When Na4SnO3 (space group Cc, monoclinic) (under biaxial strain of -1.6% in the (100) plane) is calculated with PBE0@PBE, the calculated smallest direct gap is 3.579 eV.
When NaMgP (space group P63mc) (+1.5% biaxial strain in the (0001) plane) is calculated with HSE06@PBE, the calculated smallest direct gap is 1.692 eV.
When RuRhCo6 (space group Pmm2, orthorhombic) (under +3.6% shear between [010] and [001]) is calculated with PBEsol, the density of states within about 0.2 eV of the Fermi level is 1.140 states/eV per atom, the spin polarisation near the Fermi level is -10.34 %, the largest spin moment on one atom is 1.636 μB, the energy relative to the unstrained cell is 5.045 meV/atom and the shear stress is 3.974 GPa.
We ran PBE on a freestanding sheet of P2Te2S and found that its ionization potential is 4.53 eV.
When Pt7PdGeSi7 (space group Pm, monoclinic) is calculated with rev-vdW-DF2 (remark: doubtful: it includes the strain energy of another functional's geometry), the formation energy is -0.58 eV per atom.
When a freestanding sheet of VS2 (uniaxial strain εyy = +0.75%, y in-plane and ⊥ shortest lattice vector) is calculated with LDA, the work function is 5.67 eV.
When CaGa2Se4 (space group I-4, tetragonal) is calculated with LDA, the bulk modulus is 33 GPa.
When AlSc3O6 (space group R3, rhombohedral) (+3% uniaxial deformation along [0001]) is calculated with BLYP, the calculated band gap is 4.28 eV.
We ran r2SCAN on TiSi2O6 (space group C2) (-1% uniaxial strain along [010]) and found that its lattice constant a is 9.334 Å, its lattice constant b is 4.863 Å, its lattice constant c is 5.632 Å, its density is 2.599 g/cm³, its mean distance to the nearest neighbour is 1.640 Å and its shortest distance from Ti to its first shell of neighbours is 1.807 Å.
When TiCrN2 (space group P-3m1, trigonal) is calculated with PET-OMat-S (machine-learned potential), the lowest optical phonon at the zone centre (negative if imaginary) is 97.08 cm⁻¹.
When ε-InSe (+3% biaxial strain in (0001), no Poisson relaxation) is calculated with LDA, the energy relative to the unstrained cell is 13.79 meV/atom and the mean in-plane stress, positive in tension is 2.493 GPa.
When Co2HfGa2 (space group I4/mmm, tetragonal) (-1% uniaxial deformation along [001]) is calculated with PBEsol, the mean transverse strain is 0.392 %.
When Rb2BiNbO6 (space group Fm-3m, cubic) is calculated with GW (G₀W₀@PBE), the calculated smallest direct gap is 1.152 eV.
When Heusler Rh2CuSn (+3.6% biaxial strain in (001), no Poisson relaxation) is calculated with PBE, the density of states within about 0.2 eV of the Fermi level is 0.425 states/eV per atom, the mean Fermi velocity is 4.831 10⁵ m/s, the energy relative to the unstrained cell is 40.86 meV/atom and the mean in-plane stress, positive in tension is 11.23 GPa.
When ordered Rb1.5K1.5AgO (space group Pmmm, orthorhombic) is calculated with MACE-MPA-0 (machine-learned potential), the volume is 32.9 Å³ per atom.
We ran HSE06@PBE on Mg2SbI (space group R3m, rhombohedral) and found that its calculated band gap is 0.99 eV.
We ran PBEsol on MnFeCoNi (space group Pmmm) (remark: without LO-TO splitting) and found that its highest zone-center phonon frequency is 312 cm⁻¹.
We ran WC on HfZr2SiO8 (space group I-4, tetragonal) and found that its calculated smallest direct gap is 4.165 eV.
We ran PBEsol on Li2AgNbO4 (space group P-6m2, hexagonal) and found that its lattice constant a is 3.502 Å, its lattice constant c is 9.589 Å, its density is 4.542 g/cm³ and its mean distance to the nearest neighbour is 1.991 Å.
When Mg2MnVO6 (space group P4/mmm, tetragonal) is calculated with PBE, the net magnetic moment is 0.26 μB per atom.
When ZnS (space group P3m1, trigonal) is calculated with revTPSS, the mean electron effective mass is 0.18 electron masses. Experiment gives ZnS (phase not stated) an electron mass of 0.28 m_e (300 K).
When Hf2N2O (space group I4/mmm, tetragonal) (P = 4.5 GPa) is calculated with PBEsol, the volume is 16.7 Å³ per atom.
When ordered Sn0.5Si0.5O2 (space group Cmmm, orthorhombic) (under biaxial strain of +0.8% in the (001) plane) is calculated with PBE, the energy relative to the unstrained cell is 1.337 meV/atom and the mean in-plane stress, positive in tension is 2.966 GPa.
We ran PBE on LaAgOSe (space group P3m1, trigonal) (cell parameters taken from LaAgOTe) and found that its lowest optical phonon at the zone centre (negative if imaginary) is 45.14 cm⁻¹.